Relaxed structures from a DFT study of As substituting for Si at the coincidence interface of tetragonal MoSi2(110) with bcc Ta(110)

They can include metastable forms and reference structures, such as a clean host or a free molecule. Learned potentials proposed many of the starting structures, and made any amorphous part.

A periodic cell (AsMo36Si71Ta56), relaxed in r2SCAN with the first 32 atoms held:
164
Lattice="-4.5389 7.8367 0 -9.0132 -7.8367 0 0 0 23.0665" pbc="T T T"
Ta -7.262 -4.161 19.727
Ta -6.916 -1.426 19.727
Ta -9.531 -0.243 19.727
Ta -9.186 2.493 19.727
Ta -10.165 -5.786 19.816
Ta -9.807 -2.971 19.803
Ta -4.37 -2.616 19.803
Ta -12.435 -1.868 19.816
Ta -1.448 -0.834 19.837
Ta -4.012 0.199 19.816
Ta -12.077 0.948 19.803
Ta -6.64 1.302 19.803
Ta -3.717 3.084 19.837
Ta -6.282 4.118 19.816
Si -9.293 -4.247 22.044
Si -4.885 -1.34 22.044
Si -11.562 -0.328 22.044
Si -7.155 2.578 22.044
Si -7.066 -5.446 22.104
Si -4.842 -4.059 22.104
Mo -7.089 -2.794 22.148
Si -9.336 -1.528 22.104
Si -7.111 -0.141 22.104
Si -2.608 -0.109 22.122
Mo -9.358 1.125 22.148
Si -2.557 2.359 22.122
Si -4.878 3.809 22.122
Si -4.826 6.277 22.122
Mo -9.31 -6.772 22.207
Mo -11.579 -2.854 22.207
Mo -4.868 1.185 22.207
Mo -7.137 5.104 22.207
Si -8.203 -6.079 1.315
Mo -10.458 -4.77 1.326
Mo -5.954 -4.752 1.294
Si -8.206 -3.464 1.293
Si -10.472 -2.16 1.316
Si -5.971 -2.123 1.293
Mo -12.728 -0.852 1.327
Mo -8.224 -0.835 1.293
Mo -3.719 -0.817 1.325
Si -10.475 0.454 1.294
Si -5.976 0.491 1.312
Si -1.45 0.474 1.327
Si -8.241 1.796 1.294
Si -3.715 1.776 1.327
Mo -5.989 3.102 1.325
Si -8.243 4.41 1.316
Si -3.719 4.392 1.327
Si -5.984 5.694 1.328
Mo -9.331 -6.71 3.584
Si -7.065 -5.398 3.573
Si -9.346 -4.104 3.569
Si -4.842 -4.107 3.573
Mo -11.599 -2.795 3.584
Mo -7.088 -2.793 3.575
Si -9.335 -1.479 3.573
Si -4.829 -1.482 3.573
Si -11.618 -0.187 3.575
Si -7.112 -0.189 3.573
Si -2.591 -0.19 3.573
Mo -9.358 1.125 3.576
Mo -4.849 1.124 3.577
Si -7.099 2.436 3.573
Si -2.569 2.44 3.57
Si -4.862 3.731 3.573
Mo -7.115 5.044 3.586
Si -4.84 6.357 3.575
Si -8.212 -6.065 5.842
Mo -10.467 -4.754 5.839
Mo -5.954 -4.752 5.846
Si -8.197 -3.436 5.84
Si -10.483 -2.145 5.843
Si -5.975 -2.148 5.845
Mo -12.734 -0.834 5.837
Mo -8.223 -0.834 5.846
Mo -3.709 -0.83 5.836
Si -10.469 0.48 5.846
Si -5.966 0.476 5.848
Si -1.43 0.469 5.829
Si -8.247 1.771 5.845
Si -3.745 1.76 5.784
Mo -5.977 3.084 5.837
Si -8.234 4.395 5.844
Si -3.711 4.406 5.83
Si -5.997 5.689 5.837
Mo -9.323 -6.73 8.091
Si -7.065 -5.426 8.128
Si -9.287 -4.089 8.111
Si -4.836 -4.08 8.128
Mo -11.592 -2.815 8.091
Mo -7.082 -2.788 8.13
Si -9.34 -1.496 8.128
Si -4.844 -1.46 8.104
Si -11.602 -0.197 8.106
Si -7.104 -0.161 8.13
Si -2.568 -0.235 8.089
Mo -9.358 1.126 8.129
Mo -4.861 1.141 8.092
Si -7.11 2.443 8.107
As -2.583 2.425 8.09
Si -4.895 3.774 8.088
Mo -7.128 5.058 8.091
Si -4.846 6.354 8.091
Mo -10.45 -4.802 10.269
Mo -5.953 -4.751 10.339
Mo -12.716 -0.889 10.274
Mo -8.223 -0.833 10.34
Mo -3.725 -0.767 10.272
Mo -5.996 3.143 10.276
Si -8.197 -3.484 10.403
Si -5.97 -2.097 10.392
Si -10.47 0.433 10.393
Si -1.414 0.394 10.391
Si -6.024 0.62 10.45
Si -8.244 1.821 10.394
Si -3.772 1.851 10.446
Si -3.694 4.328 10.381
Si -6.012 5.767 10.375
Si -8.158 -6.206 10.459
Si -10.425 -2.287 10.459
Si -8.287 4.542 10.451
Ta -9.02 -7.755 12.683
Ta -8.673 -4.932 12.696
Ta -11.295 -3.836 12.679
Ta -2.882 -1.757 12.68
Ta -10.941 -1.012 12.695
Ta -5.506 -0.655 12.691
Ta -2.58 1.123 12.67
Ta -5.167 2.16 12.703
Ta -7.783 3.265 12.691
Ta -4.853 5.04 12.659
Ta -5.788 -3.383 12.768
Ta -8.398 -2.201 12.771
Ta -8.053 0.535 12.77
Ta -10.665 1.717 12.769
Ta -7.261 -4.191 15.099
Ta -9.845 -3.06 15.107
Ta -4.337 -2.526 15.106
Ta -6.919 -1.395 15.098
Ta -1.447 -0.835 15.094
Ta -9.529 -0.274 15.099
Ta -4.017 0.274 15.07
Ta -12.111 0.858 15.108
Ta -6.609 1.391 15.111
Ta -1.148 1.974 15.069
Ta -9.191 2.525 15.099
Ta -3.717 3.084 15.098
Ta -6.288 4.193 15.067
Ta -3.419 5.893 15.068
Ta -8.709 -5.018 17.392
Ta -5.784 -3.353 17.4
Ta -8.395 -2.233 17.4
Ta -2.881 -1.684 17.43
Ta -10.978 -1.1 17.392
Ta -5.47 -0.569 17.392
Ta -0.015 0.016 17.431
Ta -8.054 0.565 17.4
Ta -2.583 1.125 17.405
Ta -10.665 1.686 17.4
Ta -5.151 2.234 17.432
Ta -7.741 3.351 17.392
Ta -2.285 3.934 17.431
Ta -4.852 5.044 17.404

A slab (AsMo36Si71Ta56), relaxed in r2SCAN with the first 32 atoms held:
164
Lattice="-4.5389 7.8367 0 -9.0132 -7.8367 0 0 0 33.63" pbc="T T F"
Ta -7.262 -4.16 13.429
Ta -6.917 -1.425 13.429
Ta -9.532 -0.241 13.429
Ta -9.186 2.494 13.429
Ta -10.166 -5.785 13.518
Ta -9.808 -2.969 13.505
Ta -4.371 -2.615 13.505
Ta -12.436 -1.866 13.518
Ta -1.448 -0.833 13.539
Ta -4.013 0.201 13.518
Ta -12.078 0.949 13.505
Ta -6.64 1.304 13.505
Ta -3.718 3.086 13.539
Ta -6.283 4.119 13.518
Si -9.293 -4.246 15.746
Si -4.886 -1.339 15.746
Si -11.563 -0.327 15.746
Si -7.155 2.58 15.746
Si -7.067 -5.445 15.807
Si -4.843 -4.058 15.807
Mo -7.089 -2.792 15.85
Si -9.337 -1.526 15.807
Si -7.112 -0.139 15.807
Si -2.609 -0.108 15.824
Mo -9.359 1.126 15.85
Si -2.557 2.36 15.824
Si -4.878 3.811 15.824
Si -4.827 6.279 15.824
Mo -9.31 -6.771 15.909
Mo -11.58 -2.852 15.909
Mo -4.868 1.186 15.909
Mo -7.138 5.105 15.909
As -1.447 -0.834 4.661
Ta -2.571 1.098 6.413
Ta -4.863 5.071 6.413
Ta -8.684 -4.989 6.515
Ta -5.8 -3.354 6.502
Ta -8.375 -2.232 6.501
Ta -3.004 -1.731 6.454
Ta -10.92 -1.133 6.516
Ta -5.526 -0.534 6.516
Ta -13.443 0.064 6.454
Ta -8.071 0.565 6.501
Ta -10.646 1.687 6.502
Ta -5.151 2.256 6.455
Ta -7.762 3.322 6.515
Ta -2.282 3.914 6.455
Ta -1.447 -0.833 8.743
Ta -3.717 3.085 8.723
Ta -7.244 -4.187 8.783
Ta -9.84 -3.078 8.761
Ta -4.352 -2.517 8.788
Ta -6.937 -1.396 8.785
Ta -9.51 -0.271 8.785
Ta -4.031 0.296 8.751
Ta -12.095 0.85 8.788
Ta -6.607 1.411 8.761
Ta -1.139 1.968 8.753
Ta -9.202 2.52 8.783
Ta -6.295 4.201 8.753
Ta -3.402 5.874 8.751
Ta -8.714 -5.018 11.089
Ta -5.785 -3.348 11.108
Ta -8.403 -2.236 11.107
Ta -2.876 -1.687 11.129
Ta -10.986 -1.103 11.09
Ta -5.462 -0.564 11.09
Ta -0.02 0.021 11.129
Ta -8.045 0.57 11.107
Ta -2.576 1.117 11.109
Ta -10.662 1.682 11.107
Ta -5.132 2.241 11.118
Ta -7.734 3.351 11.089
Ta -2.302 3.93 11.118
Ta -4.858 5.054 11.109
Si -8.205 -6.076 18.089
Mo -10.461 -4.768 18.092
Mo -5.955 -4.751 18.06
Si -8.209 -3.464 18.066
Si -10.475 -2.158 18.089
Si -5.971 -2.121 18.065
Mo -12.73 -0.85 18.092
Mo -8.224 -0.834 18.06
Mo -3.719 -0.816 18.092
Si -10.479 0.455 18.065
Si -5.974 0.492 18.089
Si -1.452 0.475 18.102
Si -8.24 1.797 18.064
Si -3.712 1.777 18.101
Mo -5.988 3.102 18.092
Si -8.243 4.41 18.089
Si -3.722 4.394 18.101
Si -5.982 5.696 18.101
Mo -9.334 -6.711 20.349
Si -7.074 -5.4 20.346
Si -4.839 -4.106 20.343
Mo -11.604 -2.793 20.349
Mo -7.09 -2.793 20.339
Si -9.342 -1.48 20.344
Si -7.109 -0.188 20.343
Mo -9.36 1.124 20.336
Si -7.098 2.437 20.345
Mo -7.115 5.045 20.349
Si -9.352 -4.106 20.352
Si -4.827 -1.48 20.35
Si -11.623 -0.186 20.351
Si -2.589 -0.186 20.353
Mo -4.845 1.124 20.35
Si -2.575 2.438 20.356
Si -4.859 3.732 20.351
Si -4.845 6.357 20.355
Si -8.22 -6.065 22.638
Mo -5.953 -4.751 22.596
Mo -10.476 -4.746 22.602
Si -8.209 -3.442 22.61
Si -10.487 -2.145 22.615
Si -5.969 -2.145 22.613
Mo -12.738 -0.841 22.601
Mo -8.225 -0.835 22.602
Mo -3.702 -0.831 22.61
Si -10.482 0.476 22.607
Si -5.963 0.476 22.611
Si -1.442 0.479 22.613
Si -8.243 1.772 22.605
Si -3.716 1.775 22.623
Mo -5.977 3.083 22.595
Si -8.232 4.396 22.607
Si -3.713 4.395 22.616
Si -5.986 5.696 22.622
Mo -9.304 -6.691 24.814
Mo -11.61 -2.796 24.849
Mo -9.358 1.12 24.848
Mo -4.857 1.127 24.842
Mo -7.113 5.03 24.837
Si -7.068 -5.394 24.891
Si -9.369 -4.113 24.901
Si -4.836 -4.101 24.883
Mo -7.083 -2.783 24.851
Si -9.342 -1.484 24.894
Si -4.802 -1.467 24.9
Si -11.638 -0.196 24.901
Si -7.11 -0.192 24.899
Si -2.57 -0.176 24.928
Si -7.099 2.433 24.869
Si -2.558 2.408 24.924
Si -4.858 3.732 24.88
Si -4.859 6.387 24.927
Mo -5.95 -4.734 27.033
Mo -5.998 3.071 27.008
Si -8.237 -6.07 27.09
Mo -10.503 -4.759 27.071
Si -8.19 -3.454 27.099
Si -10.544 -2.181 27.098
Si -5.932 -2.124 27.102
Mo -12.755 -0.859 27.076
Mo -8.233 -0.856 27.051
Mo -3.665 -0.811 27.055
Si -10.47 0.501 27.107
Si -5.945 0.495 27.12
Si -8.258 1.765 27.113
Si -3.771 1.794 27.134
Si -8.202 4.404 27.116
Si -3.751 4.372 27.109
Si -5.996 5.642 27.132

A slab (AsMo36Si71Ta56), relaxed in r2SCAN with the first 32 atoms held:
164
Lattice="-4.5389 7.8367 0 -9.0132 -7.8367 0 0 0 33.63" pbc="T T F"
Ta -7.262 -4.16 13.429
Ta -6.917 -1.425 13.429
Ta -9.532 -0.241 13.429
Ta -9.186 2.494 13.429
Ta -10.166 -5.785 13.518
Ta -9.808 -2.969 13.505
Ta -4.371 -2.615 13.505
Ta -12.436 -1.866 13.518
Ta -1.448 -0.833 13.539
Ta -4.013 0.201 13.518
Ta -12.078 0.949 13.505
Ta -6.64 1.304 13.505
Ta -3.718 3.086 13.539
Ta -6.283 4.119 13.518
Si -9.293 -4.246 15.746
Si -4.886 -1.339 15.746
Si -11.563 -0.327 15.746
Si -7.155 2.58 15.746
Si -7.067 -5.445 15.807
Si -4.843 -4.058 15.807
Mo -7.089 -2.792 15.85
Si -9.337 -1.526 15.807
Si -7.112 -0.139 15.807
Si -2.609 -0.108 15.824
Mo -9.359 1.126 15.85
Si -2.557 2.36 15.824
Si -4.878 3.811 15.824
Si -4.827 6.279 15.824
Mo -9.31 -6.771 15.909
Mo -11.58 -2.852 15.909
Mo -4.868 1.186 15.909
Mo -7.138 5.105 15.909
Ta -8.697 -5.039 6.498
Ta -5.798 -3.349 6.491
Ta -8.382 -2.234 6.491
Ta -2.897 -1.663 6.495
Ta -10.967 -1.121 6.498
Ta -5.483 -0.545 6.498
Ta -8.067 0.569 6.491
Ta -2.583 1.127 6.505
Ta -10.651 1.684 6.491
Ta -5.166 2.255 6.495
Ta -7.752 3.373 6.498
Ta -2.27 3.916 6.495
Ta -4.853 5.045 6.505
Ta -4.539 7.835 6.495
Ta -10.147 -5.874 8.775
Ta -7.247 -4.191 8.76
Ta -9.834 -3.075 8.764
Ta -4.346 -2.509 8.764
Ta -12.416 -1.955 8.775
Ta -6.932 -1.393 8.76
Ta -1.449 -0.833 8.776
Ta -9.517 -0.272 8.76
Ta -4.033 0.29 8.775
Ta -12.103 0.844 8.764
Ta -6.615 1.409 8.764
Ta -9.202 2.525 8.76
Ta -3.718 3.086 8.776
Ta -6.303 4.208 8.774
Ta -8.708 -5.014 11.094
Ta -5.781 -3.348 11.097
Ta -8.398 -2.236 11.097
Ta -2.878 -1.686 11.132
Ta -10.978 -1.096 11.094
Ta -5.471 -0.569 11.094
Ta -0.019 0.021 11.132
Ta -8.05 0.57 11.097
Ta -2.583 1.127 11.113
Ta -10.668 1.683 11.097
Ta -5.147 2.232 11.132
Ta -7.741 3.349 11.094
Ta -2.288 3.94 11.132
Ta -4.853 5.045 11.113
Si -8.206 -6.077 18.09
Mo -10.46 -4.768 18.096
Mo -5.955 -4.751 18.062
Si -8.209 -3.463 18.064
Si -10.475 -2.159 18.087
Si -5.971 -2.121 18.063
Mo -12.73 -0.85 18.096
Mo -8.224 -0.833 18.061
Mo -3.718 -0.815 18.095
Si -10.479 0.455 18.064
Si -5.973 0.493 18.087
Si -1.451 0.475 18.102
Si -8.24 1.797 18.062
Si -3.713 1.778 18.1
Mo -5.988 3.103 18.094
Si -8.243 4.411 18.087
Si -3.721 4.394 18.1
Si -5.983 5.696 18.1
Si -7.074 -5.399 20.345
Si -9.352 -4.104 20.349
Si -4.84 -4.105 20.34
Mo -7.09 -2.793 20.338
Si -9.341 -1.48 20.341
Si -4.827 -1.48 20.347
Si -11.622 -0.185 20.348
Si -7.108 -0.187 20.339
Mo -9.36 1.126 20.337
Si -7.097 2.438 20.345
Mo -9.334 -6.71 20.359
Mo -11.604 -2.792 20.356
Si -2.589 -0.185 20.356
Mo -4.844 1.127 20.352
Si -2.575 2.439 20.355
Si -4.859 3.733 20.351
Mo -7.114 5.046 20.352
Si -4.845 6.358 20.355
Si -8.222 -6.065 22.636
Mo -10.47 -4.755 22.612
Mo -5.957 -4.752 22.601
Si -8.211 -3.44 22.605
Si -10.486 -2.143 22.615
Si -5.969 -2.143 22.605
Mo -12.744 -0.828 22.612
Mo -8.224 -0.833 22.598
Mo -3.705 -0.832 22.61
Si -10.48 0.477 22.604
Si -5.963 0.478 22.607
Si -1.44 0.481 22.63
Si -8.24 1.774 22.601
Si -3.72 1.775 22.619
Mo -5.977 3.085 22.602
Si -8.232 4.396 22.607
Si -3.714 4.397 22.618
Si -5.99 5.696 22.618
Mo -11.604 -2.789 24.844
Mo -7.088 -2.791 24.837
Mo -9.358 1.127 24.839
Mo -4.848 1.125 24.845
Mo -7.114 5.041 24.843
Mo -9.34 -6.71 24.906
Si -7.058 -5.388 24.885
Si -9.361 -4.103 24.898
Si -4.839 -4.104 24.879
Si -9.333 -1.476 24.884
Si -4.819 -1.476 24.885
Si -11.626 -0.192 24.899
Si -7.111 -0.189 24.882
Si -2.594 -0.188 24.911
Si -7.093 2.439 24.878
Si -2.573 2.441 24.912
Si -4.862 3.732 24.898
Si -4.842 6.362 24.912
Mo -10.479 -4.712 27.047
Mo -5.932 -4.734 27.043
Mo -12.714 -0.856 27.049
Mo -8.214 -0.833 27.036
Mo -3.707 -0.833 27.043
Mo -5.998 3.072 27.033
Si -8.147 -6.029 27.119
Si -8.189 -3.405 27.107
Si -10.498 -2.152 27.121
Si -5.957 -2.144 27.103
Si -10.438 0.487 27.118
Si -5.952 0.483 27.122
Si -8.249 1.761 27.099
Si -3.797 1.786 27.124
Si -8.221 4.418 27.118
Si -3.681 4.417 27.133
Si -6.011 5.618 27.125
As -1.353 0.544 27.555

A slab (AsMo36Si71Ta56), relaxed in r2SCAN with the first 32 atoms held:
164
Lattice="-4.5389 7.8367 0 -9.0132 -7.8367 0 0 0 33.63" pbc="T T F"
Ta -7.262 -4.16 13.429
Ta -6.917 -1.425 13.429
Ta -9.532 -0.241 13.429
Ta -9.186 2.494 13.429
Ta -10.166 -5.785 13.518
Ta -9.808 -2.969 13.505
Ta -4.371 -2.615 13.505
Ta -12.436 -1.866 13.518
Ta -1.448 -0.833 13.539
Ta -4.013 0.201 13.518
Ta -12.078 0.949 13.505
Ta -6.64 1.304 13.505
Ta -3.718 3.086 13.539
Ta -6.283 4.119 13.518
Si -9.293 -4.246 15.746
Si -4.886 -1.339 15.746
Si -11.563 -0.327 15.746
Si -7.155 2.58 15.746
Si -7.067 -5.445 15.807
Si -4.843 -4.058 15.807
Mo -7.089 -2.792 15.85
Si -9.337 -1.526 15.807
Si -7.112 -0.139 15.807
Si -2.609 -0.108 15.824
Mo -9.359 1.126 15.85
Si -2.557 2.36 15.824
Si -4.878 3.811 15.824
Si -4.827 6.279 15.824
Mo -9.31 -6.771 15.909
Mo -11.58 -2.852 15.909
Mo -4.868 1.186 15.909
Mo -7.138 5.105 15.909
Ta -8.697 -5.039 6.499
Ta -5.798 -3.35 6.492
Ta -8.382 -2.234 6.492
Ta -2.897 -1.663 6.496
Ta -10.967 -1.121 6.499
Ta -5.483 -0.545 6.499
Ta -8.067 0.569 6.492
Ta -2.583 1.127 6.506
Ta -10.651 1.684 6.492
Ta -5.166 2.255 6.496
Ta -7.752 3.373 6.499
Ta -2.27 3.917 6.496
Ta -4.853 5.045 6.506
Ta -4.54 7.835 6.496
Ta -10.147 -5.873 8.775
Ta -7.248 -4.191 8.76
Ta -9.834 -3.075 8.764
Ta -4.346 -2.509 8.764
Ta -12.416 -1.955 8.775
Ta -6.932 -1.393 8.761
Ta -1.449 -0.833 8.776
Ta -9.517 -0.272 8.76
Ta -4.033 0.29 8.775
Ta -12.103 0.844 8.764
Ta -6.615 1.409 8.764
Ta -9.201 2.526 8.76
Ta -3.718 3.086 8.776
Ta -6.303 4.208 8.775
Ta -8.708 -5.014 11.094
Ta -5.781 -3.348 11.097
Ta -8.398 -2.235 11.097
Ta -2.878 -1.687 11.133
Ta -10.978 -1.096 11.094
Ta -5.471 -0.569 11.094
Ta -0.019 0.022 11.133
Ta -8.05 0.57 11.097
Ta -2.583 1.127 11.113
Ta -10.668 1.683 11.097
Ta -5.147 2.232 11.133
Ta -7.741 3.349 11.094
Ta -2.288 3.94 11.133
Ta -4.853 5.045 11.113
Si -8.206 -6.078 18.086
Mo -10.461 -4.769 18.097
Mo -5.955 -4.751 18.064
Si -8.21 -3.464 18.057
Si -10.476 -2.159 18.087
Si -5.971 -2.121 18.061
Mo -12.729 -0.851 18.097
Mo -8.225 -0.833 18.064
Mo -3.719 -0.815 18.097
Si -10.478 0.455 18.063
Si -5.973 0.494 18.086
Si -1.451 0.475 18.098
Si -8.241 1.797 18.062
Si -3.714 1.778 18.098
Mo -5.989 3.103 18.098
Si -8.242 4.411 18.086
Si -3.721 4.393 18.099
Si -5.983 5.696 18.098
Si -7.072 -5.398 20.341
Si -9.352 -4.104 20.348
Si -4.839 -4.107 20.339
Mo -7.093 -2.794 20.336
Si -9.342 -1.48 20.342
Si -4.824 -1.478 20.34
Si -11.621 -0.186 20.348
Si -7.11 -0.186 20.34
Si -2.588 -0.185 20.349
Mo -9.359 1.126 20.345
Si -7.096 2.438 20.347
Mo -9.334 -6.711 20.356
Mo -11.603 -2.793 20.356
Mo -4.844 1.126 20.356
Si -2.575 2.439 20.351
Si -4.86 3.732 20.352
Mo -7.115 5.046 20.356
Si -4.844 6.357 20.352
Si -8.215 -6.063 22.615
Mo -10.471 -4.751 22.611
Mo -5.954 -4.747 22.61
Si -8.212 -3.442 22.619
Si -5.991 -2.156 22.554
Si -10.487 -2.144 22.616
Mo -12.741 -0.833 22.611
Mo -8.22 -0.835 22.61
Mo -3.71 -0.835 22.614
Si -10.479 0.477 22.613
Si -5.967 0.487 22.607
Si -1.441 0.48 22.613
Si -8.242 1.773 22.61
Si -3.722 1.775 22.618
Mo -5.977 3.085 22.614
Si -8.226 4.388 22.607
Si -3.712 4.396 22.618
Si -5.991 5.692 22.618
Mo -9.331 -6.708 24.859
Si -7.071 -5.39 24.899
Si -4.833 -4.161 24.904
Si -9.359 -4.108 24.9
Mo -11.607 -2.792 24.858
Mo -7.096 -2.796 24.861
Si -9.336 -1.486 24.899
As -4.825 -1.48 24.905
Si -11.629 -0.19 24.9
Si -7.154 -0.155 24.903
Si -2.544 -0.16 24.907
Mo -9.364 1.122 24.853
Mo -4.842 1.124 24.86
Si -7.083 2.444 24.903
Si -2.57 2.448 24.903
Si -4.859 3.731 24.902
Mo -7.112 5.044 24.861
Si -4.834 6.357 24.902
Mo -10.473 -4.751 27.05
Mo -5.954 -4.755 27.046
Mo -12.741 -0.834 27.049
Mo -8.226 -0.833 27.046
Mo -3.703 -0.831 27.039
Mo -5.973 3.086 27.046
Si -8.233 -6.081 27.142
Si -8.202 -3.429 27.137
Si -10.508 -2.16 27.143
Si -10.462 0.492 27.139
Si -8.262 1.755 27.146
Si -3.74 1.756 27.149
Si -3.694 4.413 27.141
Si -6.037 -2.191 27.249
Si -5.944 0.504 27.167
Si -1.419 0.5 27.153
Si -8.204 4.407 27.169
Si -6.009 5.675 27.151
